Simulation summary

[r²SCAN+D4] wurtzite AlP (P6₃mc, No. 186): calculated smallest direct gap = 2.963 eV [measured: AlP (F-43m): smallest direct gap = 3.6 eV (298 K)]
[GW (G0W0 from PBE)] Ba₂TiSnO₆ (Fm3̄m, No. 225): calculated smallest direct gap = 4.795 eV
[MS2] Sc₂InN₃ (P3̄m1, No. 164), P = 1.5 GPa: calculated smallest direct gap = 2.424 eV
[DFT-LDA] Sn2HfGeSi2N8 (Pm), +1.6% biaxial strain in the (001) plane, other dimensions held: calculated smallest direct gap = 1.577 eV
[PBE0] Na₂FeO₃ (Cmc2₁, No. 36), -0.5% (001) biaxial strain (remark: doubtful: the step to a band edge, which was taken from another method's bands, may not hold here): calculated smallest direct gap = 3.022 eV
[r2SCAN meta-GGA] rock-salt LiCl (Fm-3m): calculated smallest direct gap = 7.441 eV [measured: band gap = 9.4 eV (rock salt, mostly low-temperature values)]
[DFT (PBEsol)] HScO2 (Pa-3): calculated smallest direct gap = 4.099 eV
[WC] cubic SrTiO₃, P = 4 GPa: calculated smallest direct gap = 2.208 eV [measured: SrTiO3 (cubic perovskite, Pm-3m) at ambient pressure: smallest direct gap = 3.75 eV]